Calculated properties

Formula; Symmetry; Theory; E_f [eV per atom]
PtNb2S6; C2/m; r2SCAN+D3(BJ); -1.05